Calculated properties

With r2SCAN+rVV10, we obtain for a 3-atom Pt cluster on bare C54-TiSi2(001) (lowest form found, including any reaction with the surface) (remark: this method missed its lab check; may include a change of the surface itself; it reacts with the surface, and a lower structure may well be missing; the thin slab distorts; the surface is metastable, as it has a lower form) an energy gain per atom on clustering of isolated adatoms (positive if clustering is favorable) of 0.44 eV, a per-atom energy with the bulk metal as zero of -1.20 eV and a cohesive energy per atom of the adsorbed cluster, including its bonding to the surface, vs. free atoms (positive = bound) of 7.31 eV. Calculations on an H atom (neighbours Zn at 1.73 Å (which has 3 O), In at 1.81 Å (5 O); nearest O at 2.57 and 2.67 Å) at an O vacancy holding one H (charge -1; as H on metal; the missing O was bonded to 2 In and 2 Zn; nearest metals Zn at 2.0 Å, In at 2.0 Å, Zn at 2.2 Å, In at 2.4 Å and Zn at 3.1 Å) in amorphous 5:1:6 indium-gallium-zinc oxide with r2SCAN (remark: such values missed their lab check, which had only other elements; a learned potential made the glass; it may ionize in a larger cell; metals trap two of the electrons, and in HSE06 such forms are almost never as stable as charge +1) yield a ²H quadrupole coupling constant C_Q of 0.065 MHz and a quadrupole asymmetry parameter η of 0.33. Calculations on B3 (zinc blende) Zn<sub>0.67</sub>Mg<sub>0.33</sub>O with 4.17% of the anion sites substituted by Se (unstressed, disorder represented by a single Zn<sub>32</sub>Mg<sub>16</sub>O<sub>46</sub>Se<sub>2</sub> quasirandom cell) with r2SCAN (remark: not checked against measurements) yield a unit-cell dimension a of 4.596 Å. Calculations on a surface Zn atom (bonded to 3 O, and to Si of the adsorbate; 0.3 Å above the adsorbate-free surface's top heavy atom) beside the adsorbed product of the step Si2Cl6 → SiCl3* + SiCl3* (SiCl3 = trichlorosilyl) on bare wurtzite ZnO(10-10) surface (surface coverage 0.75 nm⁻²) with PBEsol ΔSCF on r2SCAN+rVV10 geometries (remark: its lab check passed, but had no case like this; the product may have lower forms) yield a binding energy offset of the zinc 2p3/2 photoemission peak from the substrate's own peak of 0.77 eV. Calculations on amorphous Si<sub>2</sub>N<sub>2</sub>O whose surface holds 1.7 NH<sub>2</sub>, 3.4 OH and 3.4 NH per nm², following adsorption of 6.8 HF per nm² (1.18 nm^2 surface supercell) with r2SCAN+rVV10 (remark: a rebuilt layer, which a real surface needn't reach; one patch of a glass that a learned potential made; the starting surface has a lower form) yield an E<sub>VBM</sub> − E<sub>vac</sub> for the upper half of the slab of -6.03 eV and a LUMO level of the upper half of the slab relative to vacuum of -1.11 eV. With HSE06 ΔSCF on r2SCAN geometries, we obtain for a Ga atom (neighbours O at 1.82, 1.84 and 1.88 Å; H at 1.58 Å; nearest metal Ga at 3.03 Å; 1.58 Å from the defect) at an O vacancy holding one H (charge +1; as H on metal; the missing O was bonded to 3 Ga; nearest metals Ga at 1.7 Å, Ga at 1.9 Å, Ga at 2.3 Å, Ga at 3.0 Å and Ga at 3.7 Å) in amorphous Ga<sub>2</sub>O<sub>3</sub> (a-Ga<sub>2</sub>O<sub>3</sub>) (remark: not checked against measurements; a learned potential made the glass; without the cell's charged background, about 0.2 eV higher per unit of positive charge) an E<sub>B</sub>(Ga 2p) − ⟨E<sub>B</sub>(Ga 2p, defect-free film)⟩ of 0.35 eV. With HSE06, we obtain for a Te-vacancy complex in diamond cubic silicon (charge 0, spin 1, about C3v symmetry, nucleus: Si with 4 Si at 2.35 to 2.37 Å, 2.37 Å from the atom with the most spin, mean of 6 alike) (remark: the ground state is unsure) a Voronoi spin population of the atom of 0.046 electrons, a s contribution to the site's PAW-sphere spin magnetisation of 0.002 electrons, a site-projected net spin of p character (PAW sphere) of 0.012 electrons and a d contribution to the site's PAW-sphere spin magnetisation of 0.003 electrons. Calculations on a Cr-on-Sb substitution in stibnite antimony trisulfide (4c Wyckoff site, 5 S neighbors, mean distance 2.70 Å) with DD-RSH-CAM (remark: this method missed its lab check on levels) yield a zero-phonon line energy E<sub>ZPL</sub> for capture of an electron by the defect with charge 0 of 1.02 eV, a d<sub>FC</sub> (electron capture, initial charge state 0) of 0.66 eV, a ⟨ħω⟩ (e⁻ capture, initial q = 0) of 33 meV, a lower bound to the Huang-Rhys S factor for electron capture at a centre in charge state 0 of 19.8 and a classical barrier height E<sub>b</sub> for radiationless electron capture at defect charge 0 of 0.05 eV. Calculations on N<sub>2</sub>H<sub>4</sub>* → NH<sub>2</sub>NH* + H* on Rh(211) at a MeCp precoverage of 1.7 nm⁻² (cell cross-section 1.78 nm^2) with harmonic transition-state theory on r2SCAN+rVV10//rev-vdW-DF2 (remark: the same calculation in rev-vdW-DF2 missed its lab check on clean surfaces' barriers; the layer has a lower arrangement that the search missed; the slab's lower magnetic state isn't used) yield a log10 k<sub>fwd</sub> (s⁻¹) at 200 °C of 7.8, a log10 k<sub>fwd</sub> (s⁻¹) at 300 °C of 8.8, a log10 k<sub>fwd</sub> (s⁻¹) at 400 °C of 9.5 and a lg(k<sub>rev</sub>/s⁻¹) at 300 °C, site-normalised, unit coverages of 2.7. With r2SCAN+rVV10, we obtain for zincblende Zn<sub>0.67</sub>Mg<sub>0.33</sub>O with 4.17% Zr and 4.17% charge-compensating vacancies on the cation sublattice (unstressed, disorder represented by a single Zn<sub>28</sub>Mg<sub>16</sub>Zr<sub>2</sub>O<sub>48</sub> quasirandom cell) (remark: not checked against measurements) a unit-cell dimension a of 4.543 Å. Calculations on the gas-phase adduct of Ru(OH)Cl(CO)<sub>3</sub> with H<sub>2</sub>O preceding protonolysis to Ru(OH)<sub>2</sub>(CO)<sub>3</sub> and HCl (spin multiplicity 1) with PBE0-D3(BJ)//ωB97X-D3(BJ) (remark: not checked against measurements) yield a relative enthalpy ΔH at 298 K (isolated reactants taken as zero) of -90.7 kJ mol⁻¹. Calculations on Zn solute at the (11-21)[1-100] STGB in hcp Ru (substitutional at Ru site, 4.77 solute atoms/nm²) with PBEsol + Landauer transport (remark: the same calculation in r2SCAN missed its lab check on pure metals' clean boundaries; the solute changed the boundary's structure; may not be converged) yield a change in specific resistance relative to the clean grain boundary of 0.229 fΩ m², an areal resistance of 0.627 fΩ m², a mean reflection coefficient for electrons of 49.5 % and a Landauer conductance per unit area of 0.7901 ×10¹⁵ S/m². Calculations on the reaction MoCl4* → MoCl3* + Cl* on Mo(321) precovered with 5.4 Si per nm² (1.11 nm² cell) with harmonic transition-state theory on r2SCAN+rVV10//rev-vdW-DF2 (remark: the same calculation in rev-vdW-DF2 missed its lab check on clean surfaces' barriers; it may split as it lands; may be too fast, as any rise to the separated fragments isn't counted) yield a log10 k<sub>fwd</sub> (s⁻¹) at 200 °C of 12.3, a log10 k<sub>fwd</sub> (s⁻¹) at 300 °C of 12.4 and a log10 k<sub>fwd</sub> (s⁻¹) at 400 °C of 12.4. With ωB97X-D3(BJ), we obtain for the transition state of the gas-phase abstraction AlH(CH3)2 + F → AlH(CH2)(CH3) + HF (doublet path) an imag. freq. (abs. value) of 165 cm^-1, a r_Al–F (extra reactant–reactant bond) of 2.03 Å, an order of the additional aluminum-fluorine bond between the two reacting species from Mayer analysis of 0.38, a Σq_Hirshfeld (atoms of reactant 1) of 0.11 e and a fragment spin population of reactant 1 of 0.94. With ωB97M-V/SMD//B3LYP-D4, we obtain for the aqueous species GeF<sub>3</sub>–OSi(OH)<sub>3</sub> (prior to attack on the bond marked by the dash) a Ge-O WBO (bond to leaving group) of 0.82, an intrinsic atomic orbital (IAO) charge on the Ge center of 2.02 e, a charge of the departing O atom in the intrinsic atomic orbital basis of -0.96 e, an E<sub>HOMO</sub> of -11.735 eV and an E(LUMO) (may correspond to a diffuse state) of 0.111 eV. Calculations on an Al-on-Mg substitution complexed with the O vacancy in B1 magnesium oxide (charge state +1) with r2SCAN (remark: such values missed their lab check) yield an O 1s core-electron binding energy shift ΔCEBE referenced to defect-free bulk (initial-state model, mean of 4 atoms at a distance of 2.2 Å from the defect centre) of 0.82 eV, an initial-state O 1s core-level binding energy shift relative to the pristine crystal for an atom 3.0 Å from the defect center of 0.83 eV, an O 1s core-electron binding energy shift ΔCEBE referenced to defect-free bulk (initial-state model, mean of 3 atoms at a distance of 3.1 Å from the defect centre) of 0.36 eV, an initial-state O 1s core-level binding energy shift relative to the pristine crystal for an atom 3.2 Å from the defect center of 0.36 eV and an initial-state O 1s core-level binding energy shift relative to the pristine crystal for an atom 3.8 Å from the defect center of 0.36 eV. With r2SCAN+rVV10, we obtain for the reaction Zn-O + HF → Zn-F + H-O of one molecule with one Zn-O bond in non-crystalline Zn<sub>2</sub>SiO<sub>4</sub> (at one 2.01 Å bond picked for a low transition state, with the attacked Zn bonded to 4 O, and the leaving O to 1 Si and 3 Zn at angles of 106°, 112° and 113° to the bond, in the product) (remark: a learned potential made the glass; other bonds change too; the molecule falls apart with no barrier) a Bader charge on the attacked Zn atom of 1.36 e, a Bader charge of the leaving oxygen of -1.47 e, a partial charge (Bader) on the molecule's F of -0.77 e and a QTAIM charge of the transferred H atom of 0.70 e. Calculations on antipolar orthorhombic (Pbca) Hf0.5Zr0.5O2 with Se on 1.56% of the anion sites (stress-free, one quasi-random Hf16Zr16O63Se cell) with HSE06 on r2SCAN+rVV10 geometries (remark: not checked against measurements) yield a relative energy with respect to the ferroelectric Pca2_1 phase of -9.9 meV per formula unit. Calculations on an O atom (bonded to 3 In and 1 Ga; to 2 In and 1 Ga without the defect; 3.01 Å from the defect) at an O vacancy holding two H (charge 0; as two H on metals; the missing O was bonded to 2 In and 2 Ga; nearest metals Ga at 2.0 Å, Ga at 2.0 Å, In at 2.6 Å, In at 2.6 Å and Ga at 3.5 Å) in a-In-Ga-O (cation ratio In:Ga = 2:1) with LAK on r2SCAN geometries (remark: such values missed their lab check; a learned potential made the glass) yield a NQCC C_Q for ¹⁷O of 3.62 MHz. Calculations on a Ca-on-Y substitution complexed with a N-on-O substitution in bixbyite yttrium oxide (charge +1, spin 1/2, on the Y site with 6 O at a mean 2.28 Å, about C1 symmetry, nucleus: Ca with 5 O at 2.27 to 2.33 Å and 1 N at 2.36 Å, part of the defect, 2.36 Å from the atom with the most spin) with HSE06 (remark: the isotropic part lacks core polarization) yield a ⁴³Ca Fermi contact coupling of 1.40 MHz and an anisotropic ⁴³Ca hyperfine constant b (A∥ = a + 2b) of -1.36 MHz. Calculations on heavily Zn-doped 4H-SiC (P6_3mc) with 6.25% substitution on the Si sublattice (3.0×10²¹ cm⁻³) (ordered neutral h-site dopants, 4 C neighbors, undoped-host lattice (r2SCAN), site sym. 3m, w/o SOC) with TASK on r2SCAN geometries (remark: not checked against measurements; another form is close in energy, and other methods may prefer it; its carriers are neither clearly free nor bound) yield a magnetic moment per impurity atom of 0.40 μB, a local magnetic moment of Zn of 0.05 μB and a magnetic moment on the atoms neighboring Zn of 0.20 μB. Calculations on a Zr-on-Al substitution complexed with interstitial H in w-aluminum nitride (charge +1, spin 1/2, about Cs symmetry, nucleus: Zr with 5 N at 2.04 to 2.90 Å and 1 H at 2.09 Å, part of the defect, 2.09 Å from the atom with the most spin) with HSE06 (remark: this charge is never the stable one; the isotropic part lacks core polarization) yield an anisotropic component (A∥ − A<sub>iso</sub>)/2 of the ⁹¹Zr hyperfine tensor of -13.4 MHz. With r2SCAN, we obtain for Ge on the Cu site at the (112)[1-10] symmetric tilt grain boundary in θ-CuAl<sub>2</sub> (Cu substitutional site, 1.5 Å off the boundary plane, 1 solute/0.83 nm²) (remark: not checked against measurements) a segregation energy E<sub>seg</sub> (zero: solute substituting in bulk CuAl<sub>2</sub>, negative: bound) of 0.10 eV. With HSE06, we obtain for Si on Hf's site next to Zr on Hf's site in HfO2 (Pca21) (charge -1, spin 1/2, about C1 symmetry, nucleus: Zr with 7 O at 2.06 to 2.26 Å, part of the defect, 3.26 Å from the atom with the most spin) (remark: the isotropic part is numerically unsure by about 3 MHz; the electron may be partly the host's own; the isotropic part lacks core polarization) a ⁹¹Zr isotropic hyperfine coupling constant of 2.01 MHz.